A Ga atom (bonded to 4 O; 3.55 Å from the defect) (the higher in coupling of 2 such) at interstitial H (charge +1; as a hydroxyl; nearest metals Zn at 2.4 Å, In at 2.7 Å, Zn at 2.9 Å, Ga at 3.0 Å and Zn at 3.0 Å) in amorphous phase of InGaZnO<sub>4</sub> (3 K/ps quench) was studied in HSE06 on r²SCAN geometries (remark: such values missed their lab check; a learned potential made the glass; includes a lasting rearrangement of the glass), where its C_Q(⁷¹Ga) equals 23.6 MHz.